HSE03 run on ScCu4Al [F-43m], Sn substituting for Al, 1 in 4 finished: density of states within about 0.4 eV of the Fermi level = 0.236 states/eV per atom